K2HgSiO4 (I-4) / DFT (r2SCAN) / E_form: -1.97 eV atom⁻¹